{"formula": "potassium plumbite", "sg": "P-1, No. 2", "case": "N(O)", "xc": "r2SCAN, against HSE06's band edges", "E_C − E_D [eV]": 2.29, "energy separation between the deepest defect level and the nearest band edge [eV]": 1.09, "dopant acceptor level above the VBM [eV]": 1.64}
{"formula": "Zr3O3N2", "sg": "P-1, No. 2", "case": "temperature: 1200", "xc": "PET-MAD, by heating in classical dynamics", "temperature of the first symmetry change of the time-averaged structure in molecular dynamics with a universal interatomic potential [K]": 188}
{"formula": "TlAu6Pd", "sg": "I4/mmm, No. 139", "case": "(0 0 1) surface", "xc": "r2SCAN meta-GGA", "surface energy [J m-2]": 0.8}
{"formula": "bismuth dioxide", "sg": "Pna21, No. 33", "xc": "r2SCAN+rVV10", "net magnetic moment μ [Bohr magnetons per atom]": 0.0}
{"formula": "Hg10Zn6TcO18H", "sg": "P1, No. 1", "xc": "r2SCAN meta-GGA", "calculated density [g/cc]": 8.58, "E_hull (compound itself excluded from the hull) [meV per atom]": 184, "cohesive energy (E_coh) [eV atom⁻¹]": 2.82, "D(E_F) [per eV per atom]": 0.10}
{"formula": "FeGe", "sg": "P4/mmm", "case": "(101) surface", "xc": "r2SCAN meta-GGA", "surface energy [J m-2]": 0.5}
{"formula": "Lu3Hf2N5", "sg": "R-3m", "xc": "r2SCAN meta-GGA", "modulus of rigidity [GPa]": 174, "Young's modulus E [GPa]": 416}
{"formula": "Al3CuHfSc", "sg": "R3m, No. 160", "xc": "r2SCAN meta-GGA", "mean atomic volume [Å³/atom]": 17}
{"formula": "Sn3SrSb4", "sg": "Pnma, No. 62", "xc": "r2SCAN+rVV10", "mean atomic volume [Å³/atom]": 32}
{"formula": "Zr3Pd4P3", "sg": "Pnma", "case": "(301) surface", "xc": "r2SCAN meta-GGA", "work function φ [eV]": 3.8}
{"formula": "tin sesquiselenide", "sg": "Pnma, No. 62", "xc": "r2SCAN+rVV10", "theoretical bandgap [eV]": 0.3}
{"formula": "ZnPt2", "sg": "Pmma, No. 51", "case": "(1 0 1) surface", "xc": "r2SCAN meta-GGA", "work function φ [eV]": 5.2}
{"formula": "Bi8Ga14TiRuO36", "sg": "P2", "xc": "the Bethe-Salpeter equation (on r2SCAN's bands)", "Bethe-Salpeter binding energy E_b of the first singlet exciton [eV]": 0.887, "exciton singlet–triplet splitting [meV]": 123.5}
{"formula": "NbPd2", "sg": "I4/mmm", "case": "(103) surface", "xc": "r2SCAN meta-GGA", "work function φ [eV]": 4.6}
{"formula": "Ga6PtK", "sg": "P4/nbm, No. 125", "xc": "r2SCAN meta-GGA", "modulus of rigidity [GPa]": 8, "Young's modulus E [GPa]": 22}
{"formula": "Ta2NbW5Os", "sg": "C2/m", "case": "(601) surface", "xc": "r2SCAN meta-GGA", "work function φ [eV]": 4.4}